substitutional germanium (Ge_Hf) near the interface in an amorphous HfO2-on-SiO2 stack, both layers amorphous (0.1 Å into the amorphous HfO2 from interface 2, at a site bonded to 7 O) was studied in TASK (remark: one site in one model; the glass itself may hold the carrier; includes a wider rearrangement of the stack; involves a charge at which the stack's own anions bond to each other; the same calculation in HSE06 missed its lab check), where its Et − Ev (+2/0), a-HfO2 equals 0.05 eV.